Computed values

We ran PBE+D3(BJ) on ScSbSe2Te (space group R3m) and found that its ΔHf is -0.92 eV per atom.

We ran GGA-PBE on LuScGe2O7 (space group C2) and found that its ΔHf is -2.60 eV per atom.

Experimentally, TiSi (orthorhombic, Pnma) has a formation enthalpy of -39.2 kcal/mol, or -0.85 eV/atom. When TiSi (titanium silicide) (space group Cmmm) is calculated with GGA-PBEsol, the ΔHf is -0.61 eV per atom.

We ran PET-OMAD-S (machine-learned potential) on a sheet of SnGeS2 (space group Pmc21) (1 layer) (remark: doubtful: it includes the strain energy of another functional's geometry) and found that its ΔHf is -0.29 eV per atom.